CuCoNb in Imma, orthorhombic, +2.4% [001] uniaxial strain, lateral dimensions fixed | PBEsol | mean NN distance 2.507 Å | minimum distance from Cu to its nearest neighbors 2.337 Å | maximum first-shell Cu–neighbour separation r_max 2.413 Å